DFT results

We ran r2SCAN+rVV10 on a short-circuited TiN(111)/Hf₀.₅Zr₀.₅O₂(001)/TiN(111) capacitor with a polar Pca2_1 film and Ti-terminated electrodes (8 cation planes thick, ordered alloy, rock-salt TiN strained to fit the film, abrupt single-domain model, polarization counted from cubic fluorite, with La in place of all the outermost cations and 1/2 O removed for each outermost cation at its top interface, polarized toward the top interface) (remark: not checked against measurements; sensitive to spin) and found that its E_z in the film (+z along the out-of-plane polarization) is 0.4 MV/cm.
We ran TASK on r2SCAN+rVV10 geometries on a shorted capacitor of tetragonal (P4mm) BaTiO3 (001) between Pt(001) electrodes (17 cation planes thick, ending in TiO2, fcc Pt strained to fit the film, abrupt single-domain model, with Hf in place of all the outermost cations at its top interface, polarized toward the top interface) (remark: not checked against measurements) and found that its E_z in the film (+z along the out-of-plane polarization) is 1.0 MV/cm.